Computed values

[Tersoff (force field)] C2Si (space group P3m1), -2.4% biaxial strain in the (0001) plane: energy difference ΔE with respect to the unstrained lattice = 324.3 meV per atom, average of the two in-plane principal stresses (tension taken as positive) = -179.1 GPa
[PBE] Al2PAs (space group C2): CBM effective mass = 0.32 m₀
[GFN1-xTB (tight binding)] hexagonal SiGe (space group P-6m2): G_VRH = 37.37 GPa, VRH Young's modulus = 96.27 GPa, single-crystal elastic constant C11 = 133.4 GPa, single-crystal elastic constant C12 = 51.91 GPa, single-crystal elastic constant C13 = 40.84 GPa, single-crystal elastic constant C33 = 147.9 GPa
[LDA] monoclinic Zn3Hg2CdO6 (space group Cm), ε_biax = +3% in the (100) plane: mean atomic volume = 14.0 Å³/atom
[PBEsol] monoclinic CuBO2 (space group P21/c): mean atomic volume = 11.1 Å³/atom
[PET-OMat-S (machine-learned potential)] delta′-niobium mononitride, +3% equibiaxial strain in (0001), other strain components zero: frequency of the lowest Γ-point optical mode (negative values denote imaginary frequencies) = 150.1 cm⁻¹
[rev-vdW-DF2] monoclinic NbFeS4 (space group P2/m), at 3 gigapascals: lattice parameter along the a axis = 5.439 Å, b lattice parameter = 3.302 Å, c-axis lattice parameter = 5.478 Å, D_calc = 4.677 g/cm3, average nearest-neighbor distance = 2.316 Å, ⟨d⟩ from the S site to its 3 NNs = 2.364 Å
[PBE+D3(BJ)] hexagonal tungsten disulphide (space group P63/mmc): computed smallest direct gap = 1.834 eV; vs lab value: smallest direct gap = 1.98 eV (300 K, A exciton transition energy, exciton binding not added)
[r²SCAN+D3(BJ)] arsenolite (arsenic(III) oxide) (space group Fd-3m): lattice parameter along the a axis = 10.91 Å, D_calc = 4.047 g/cm3, average nearest-neighbor distance = 1.805 Å; vs lab value: a = 11.06 Å (arsenolite), density = 3.86 g/cm³ (arsenolite, 298 K)
[PBEsol] trigonal VTiBa2S6 (space group P-3m1), ε_biax = +2% in the (0001) plane (remark: doubtful): density of states N(E) averaged over approximately EF ± 0.2 eV = 0.357 states/eV per atom, spin polarization near EF = 36.19 %
[PBE] monoclinic TiHfY2O7 (space group Cm): lattice parameter along the a axis = 6.821 Å, b lattice parameter = 9.519 Å, c-axis lattice parameter = 5.448 Å, D_calc = 4.932 g/cm3, average nearest-neighbor distance = 1.956 Å, ∠(a, c) of the conventional cell = 100.7 °
[CHGNet 0.3.0 (machine-learned potential)] cubic VAlSr2O6 (space group Fm-3m): G_VRH = 74.81 GPa, VRH Young's modulus = 193.5 GPa, single-crystal elastic constant C11 = 232.1 GPa, single-crystal elastic constant C12 = 118.0 GPa, single-crystal elastic constant C44 = 89.71 GPa, Poisson's ratio from the Hill-averaged bulk and shear moduli = 0.293